1. Cu2O, Na_i diffusion, cuprite, charge state +1: RPA+ on r2SCAN's orbitals (remark: this method missed its lab check) migration barrier (in all three dimensions) 0.17 eV
2. YF3 (Pnma), O_i diffusion, orthorhombic, charge state -2: HSE06 migration barrier (within the (1 0 0) plane) 0.99 eV
3. Ga2O3, Ta migration by the interstitial mechanism, β-phase, charge +3: RPA+ on HSE06's orbitals (remark: In r2SCAN a form with the displaced host atom further from the guest, or the host further rearranged, lies up to 0.5 eV below the lowest compact form; this method missed its lab check) migration barrier (along [0 0 1]) 1.40 eV
4. AlN, P_i diffusion, wurtzite, charge state -1: HSE06 (remark: this method missed its lab check) migration barrier (in all three dimensions) 1.44 eV
5. LiF, lithium diffusion via vacancies, rock-salt, charge state -1: RPA+ on r2SCAN's orbitals migration barrier (one hop, over the shortest distance, 2.82 Å) 0.68 eV
6. In2O3, W_i diffusion, bixbyite, charge state +6: HSE06 (remark: r2SCAN's barrier changed by -1.14 eV from the smaller supercell to the larger, so it may not be converged in the cell's size; In r2SCAN a form with the displaced host atom further from the guest, or the host further rearranged, lies up to 1.2 eV below the lowest compact form; r2SCAN's value in the smaller cell, where this and the later corrections are taken, differs from the larger cell's by 1.14 eV; this method missed its lab check) migration barrier (in all three dimensions) 1.94 eV
7. SiC, As_i diffusion, 4H, charge state +3: RPA+ on HSE06's orbitals (remark: this method missed its lab check) migration barrier (within the (0 0 1) plane) 2.09 eV
8. Ge (Fd-3m), As_i diffusion, diamond-cubic, charge state +1: r2SCAN migration barrier (in all three dimensions) 0.20 eV